With DFT (PBEsol), we obtain for P at the C position in AlTi₂C MAX phase (P6₃/mmc) (1 out of 8) a ΔE_sub of 0.99 eV. Calculations on S at the Ge position (next to 4 Ge) in orthorhombic ordered Si₀.₅Ge₀.₄Sn₀.₁ (Imm2) (1 out of 20) with DFT (PBE) yield a ΔE_sub of 1.24 eV. With DFT (PBE), we obtain for F at the O position in cubic TiO (Pm3̄m) (1 out of 12) a ΔE_sub of 0.11 eV. Calculations on Ga at the Si position (site 2 of 2) in orthorhombic ordered Ge₀.₂₅Si₀.₇₅O₂ (Cmmm) (1 out of 6) with DFT (PBE) yield a ΔE_sub of 4.04 eV.